Computed values

| crystal | symmetry | theory | average volume per atom [Å³/atom] |
|---|---|---|---|
| RuBi₂O₆ | C2/c | r²SCAN | 13.1 |
| PdRh₃Fe₄ | Im-3m | r²SCAN | 13.6 |